Computed values

formula & space group & system & method & remark & result & experimental value \\
\hline
trigonal La2Au6Al & P-3m1 & -0.8% uniaxial strain parallel to [0001] & DFT (PBEsol) & - & D(E) averaged from about 0.2 eV below to about 0.2 eV above E_F 0.437 states/eV per atom; elastic strain energy 0.194 meV/atom; axial stress under uniaxial loading (tensile positive) -0.489 GPa & - \\
TaAlSi & P3112 & - & mBEEF & - & calculated electronic band gap 0.00 eV & - \\
tetragonal CoNi3 & I4/mmm & - & SevenNet-l3i5 (machine-learned potential) & - & modulus of rigidity (Hill average) 102.7 GPa; polycrystalline Young's modulus (Hill) 269.1 GPa; C11 314.5 GPa; C12 196.5 GPa; C13 193.5 GPa; C33 320.3 GPa & - \\
orthorhombic TaNb6Au & Amm2 & - & DFT-LDA & - & D(E) averaged from about 0.2 eV below to about 0.2 eV above E_F 0.847 states/eV per atom & - \\
Sc2CoGaGe & C2/m & -4.5% uniaxial strain along [100] & HSE06 hybrid DFT & - & calculated electronic band gap 0.00 eV & - \\
K4Te3Se & Pm & - & DFT (PBEsol) & without LO-TO splitting & highest Γ-point phonon frequency 174 cm⁻¹ & - \\
rhombohedral Mg2Sc2Pt3 & R-3m & (0001) in-plane biaxial strain of -1.5% & r2SCAN meta-GGA & - & strain component in the direction normal to (0001) 1.573 % & - \\
monoclinic Sr2WTiO6 & C2/m & - & HSE06 hybrid DFT & - & cell volume per atom 12.2 A^3/atom & - \\
tetragonal NiPt3 & P4/mmm & - & PBEsol+SOC & not the ground state & D(E) averaged from about 0.2 eV below to about 0.2 eV above E_F 1.588 states/eV per atom; max. atomic spin moment m_s 0.547 μ_B; highest atom-resolved orbital moment m_L in absolute value 0.043 μ_B & - \\
hexagonal Mg3La3Pt2Ag & P-62m & - & HSE06 hybrid DFT & - & D(E) averaged from about 0.2 eV below to about 0.2 eV above E_F 0.551 states/eV per atom & - \\
tetragonal CaC2 & I4/mmm & P = 2 GPa & DFT (PBEsol) & - & lowest Γ-point phonon frequency excluding acoustic modes (imaginary reported as negative) 252.7 cm⁻¹; ⟨ε_∞⟩ 4.299; static refractive index n(0) averaged over directions 2.073; birefringence Δn (n_e − n_o) 0.292 & CaC2 (I4/mmm) at ambient pressure: size of the birefringence 0.05 (at 589 nm); CaC2 (tetragonal, I4/mmm) at ambient pressure: refractive index 1.75 (at 589 nm, single value) \\
Fe4Ir2GaSn & P-4m2 & on the lattice of Fe4Ir2GaGe & HSEsol & - & total magnetic moment per atom 1.52 Bohr magnetons per atom & - \\